First-principles data

| compound | symmetry | case | theory | remark | result |
|---|---|---|---|---|---|
| MnFe2 | Fmmm | (001) slab, 18.1 Å film | r2SCAN meta-GGA | doubtful | N(E) within ~0.2 eV of E_F 1.318 states/eV per atom; spin polarization near the Fermi level -8.62 %; largest local magnetic moment (spin contribution) 2.796 μ_B |
| TiGeSi | C2/c | - | DFT-LDA | - | N(E) within ~0.2 eV of E_F 0.353 states/eV per atom |
| bct indium metal | - | - | DFT (PBEsol) | - | N(E) within ~0.2 eV of E_F 0.441 states/eV per atom; average band velocity magnitude at E_F 15.26 10⁵ m/s |
| CoWP | Pnma | (010) slab, 3.8 Å film | DFT (PBEsol) | - | N(E) within ~0.2 eV of E_F 1.069 states/eV per atom |
| C40 vanadium disilicide | P6422 | (0001) slab, 8.5 Å film | DFT (PBE) | - | N(E) within ~0.2 eV of E_F 0.607 states/eV per atom; spin polarization near the Fermi level -8.55 %; largest local magnetic moment (spin contribution) 1.025 μ_B |
| RuPdSi4 | R-3m | - | DFT (PBE) | - | N(E) within ~0.2 eV of E_F 0.357 states/eV per atom |
| IrSi2 | Fm-3m | (111) slab, 6.6 Å film | vdW-DF-C09 | - | N(E) within ~0.2 eV of E_F 0.507 states/eV per atom |
| PtZnGa2Al2 | R3m | - | PW91 | - | N(E) within ~0.2 eV of E_F 0.327 states/eV per atom |
| ordered Cs0.25Rb0.75 | Fm-3m | (110) slab, 12.0 Å film | DFT (PBEsol) | - | N(E) within ~0.2 eV of E_F 0.947 states/eV per atom |
| RuNiAl2 | - | (110) film, about 10 Å thick, with Si for the outermost Al | r2SCAN meta-GGA | - | N(E) within ~0.2 eV of E_F 0.286 states/eV per atom |
| TiVO4 | I-4m2 | - | DFT (PBEsol) | - | N(E) within ~0.2 eV of E_F 0.523 states/eV per atom; spin polarization near the Fermi level 90.01 %; largest local magnetic moment (spin contribution) 0.905 μ_B |
| L11 PtCu | - | (11-20) slab, 8.2 Å film | DFT-LDA | - | N(E) within ~0.2 eV of E_F 0.839 states/eV per atom |
| WMo6 | R-3 | - | DFT (PBEsol) | - | N(E) within ~0.2 eV of E_F 0.609 states/eV per atom |
| VNi2 | - | (010) slab, about 7 Å thick | LDA (VWN) | - | N(E) within ~0.2 eV of E_F 1.340 states/eV per atom |
| NiSi (nickel monosilicide) | Pmmn | - | optB86b-vdW | - | N(E) within ~0.2 eV of E_F 0.279 states/eV per atom; average band velocity magnitude at E_F 5.910 10⁵ m/s |
| Heusler LiAg2In | Fm-3m | (110) surface, 9.4 Å film | DFT (PBEsol) | - | N(E) within ~0.2 eV of E_F 0.333 states/eV per atom |
| YMnAl | P4/nmm | - | DFT (PBEsol) | - | N(E) within ~0.2 eV of E_F 0.885 states/eV per atom; spin polarization near the Fermi level -39.43 %; largest local magnetic moment (spin contribution) 2.330 μ_B |
| WSiGe | Cmmm | (010) slab, 4.0 Å film | DFT (PBE) | - | N(E) within ~0.2 eV of E_F 0.964 states/eV per atom |
| TaCo2Cu | P3m1 | (11-20) slab, 4.0 Å film | DFT (PBEsol) | - | N(E) within ~0.2 eV of E_F 1.006 states/eV per atom; spin polarization near the Fermi level -34.18 %; largest local magnetic moment (spin contribution) 1.839 μ_B |
| TiMoGe2 | P-6m2 | (010) slab, 6.1 Å film | DFT (PBE) | - | N(E) within ~0.2 eV of E_F 0.969 states/eV per atom |
| AuCu2Sn | Cmcm | - | PBE+D3(BJ) | - | N(E) within ~0.2 eV of E_F 0.263 states/eV per atom |
| PtAl4 | I4/m | - | DFT (PBE) | - | N(E) within ~0.2 eV of E_F 0.378 states/eV per atom |
| BiPd | P63/mmc | (10-10) slab, 11.2 Å film | PW91 | - | N(E) within ~0.2 eV of E_F 0.691 states/eV per atom |
| Mo2Fe | Fmmm | (001) slab, 6.4 Å film | PW91 | - | N(E) within ~0.2 eV of E_F 1.010 states/eV per atom; spin polarization near the Fermi level -2.40 %; largest local magnetic moment (spin contribution) 2.373 μ_B |